{"compound": "CoPdNi", "system": "(11-20)-oriented slab, ~8 Å thick, outermost Pd replaced by Fe", "method": "DFT-r2SCAN", "N(E) within ~0.2 eV of E_F [states/eV per atom]": 0.881, "spin polarization near the Fermi level [%]": -64.63, "highest spin magnetic moment among all atomic sites [μB]": 3.321}
{"compound": "TaNbCN", "space_group": "Cm", "method": "DFT-PBE", "N(E) within ~0.2 eV of E_F [states/eV per atom]": 0.528, "average band velocity magnitude at E_F [10⁵ m/s]": 3.330}
{"compound": "Mn", "space_group": "Fm-3m", "system": "(001) surface, 7.0 Å film", "method": "DFT-PBEsol", "remark": "doubtful", "N(E) within ~0.2 eV of E_F [states/eV per atom]": 1.842}
{"compound": "TiSeTe", "space_group": "P3m1", "system": "sheet, 2 layers", "method": "rev-vdW-DF2", "N(E) within ~0.2 eV of E_F [states/eV per atom]": 0.388}
{"compound": "Ru2IrNi2Al5", "space_group": "#99", "method": "DFT-PBEsol", "N(E) within ~0.2 eV of E_F [states/eV per atom]": 0.450}
{"compound": "Ru2Rh", "space_group": "#15", "system": "(0 0 1) surface plane, slab thickness = 6.4 Å", "method": "DFT-PBE", "N(E) within ~0.2 eV of E_F [states/eV per atom]": 1.425}
{"compound": "NiCuAl2", "space_group": "#123", "system": "(1 1 0) surface plane, slab thickness = 4.1 Å", "method": "DFT (LDA)", "remark": "doubtful", "N(E) within ~0.2 eV of E_F [states/eV per atom]": 0.356}
{"compound": "CaCo2As2", "space_group": "I4/mmm", "system": "(101) surface, 3.7 Å film", "method": "DFT-r2SCAN", "N(E) within ~0.2 eV of E_F [states/eV per atom]": 0.576, "spin polarization near the Fermi level [%]": 2.49, "highest spin magnetic moment among all atomic sites [μB]": 1.043}
{"compound": "Tl2PbSnTe4", "space_group": "#12", "system": "(1 0 0) surface plane, slab thickness = 7.4 Å", "method": "DFT-PBEsol", "N(E) within ~0.2 eV of E_F [states/eV per atom]": 0.722}
{"compound": "ZrTiSi2", "space_group": "#11", "system": "(0 1 0) surface plane, slab thickness = 5.6 Å", "method": "DFT-PBEsol", "N(E) within ~0.2 eV of E_F [states/eV per atom]": 0.542}
{"compound": "ZnAl3C3", "space_group": "#160", "system": "(11-20) surface plane, slab thickness = 8.4 Å", "method": "DFT-r2SCAN", "N(E) within ~0.2 eV of E_F [states/eV per atom]": 0.376}
{"compound": "CrTiHfN3", "space_group": "#44", "system": "(0 1 0) surface plane, slab thickness = 8.6 Å", "method": "vdW-DF-cx", "N(E) within ~0.2 eV of E_F [states/eV per atom]": 0.253, "spin polarization near the Fermi level [%]": -46.52, "highest spin magnetic moment among all atomic sites [μB]": 3.121}
{"compound": "TiCrN2", "space_group": "P4/mmm", "system": "(110) surface, 8.4 Å film", "method": "DFT (LDA)", "N(E) within ~0.2 eV of E_F [states/eV per atom]": 0.630, "spin polarization near the Fermi level [%]": 36.89, "highest spin magnetic moment among all atomic sites [μB]": 2.498}
{"compound": "FeCl2", "space_group": "#166", "system": "2D slab, 2 monolayers", "method": "DFT-PBE", "N(E) within ~0.2 eV of E_F [states/eV per atom]": 0.754, "spin polarization near the Fermi level [%]": -100, "highest spin magnetic moment among all atomic sites [μB]": 3.534}
{"compound": "Pd5Ni", "space_group": "#164", "method": "DFT (LDA)", "N(E) within ~0.2 eV of E_F [states/eV per atom]": 1.934, "spin polarization near the Fermi level [%]": -35.82, "highest spin magnetic moment among all atomic sites [μB]": 0.876}
{"compound": "CaC2-type LuC2", "space_group": "I4/mmm", "method": "DFT-PBEsol", "N(E) within ~0.2 eV of E_F [states/eV per atom]": 0.230, "average band velocity magnitude at E_F [10⁵ m/s]": 10.27}